DFT results

[r2SCAN] Sc7C2Cl10 (C2/m) (remark: metallic, and in good metals electrons carry most of the heat): ratio of bulk modulus to shear modulus = 1.39, longitudinal wave speed cL = 4.83 km/s, speed of sound (transverse waves) = 2.93 km/s, Debye velocity = 3.23 km/s, Debye temperature θD = 352 K, lower limit of lattice thermal conductivity = 0.80 W/(m·K)